First-principles data

r2SCAN predicts that Ti2Cr2CuTe8 in Imm2 has an average nearest-neighbor distance around Cr (CN = 6) of 2.752 angstrom.
rVV10 predicts that CrCoTe2Br2 in P-1 has an average nearest-neighbor distance around Cr (CN = 6) of 2.658 angstrom.
r2SCAN predicts that CrP4 in C2/c has an average nearest-neighbor distance around Cr (CN = 6) of 2.318 angstrom.
r2SCAN gives TiCrP8 in C2 (remark: doubtful) an average nearest-neighbor distance around Cr (CN = 6) of 2.391 angstrom and an average nearest-neighbor distance around Ti (CN = 6) of 2.458 angstrom.